Calculated properties

According to r²SCAN, trigonal AuAg2SnBi (space group P3m1) (in the AuIn2SnBi lattice) has a mean distance to the nearest neighbour of 2.889 Å and a mean distance from the Ag site to its first shell of neighbours of 2.957 Å.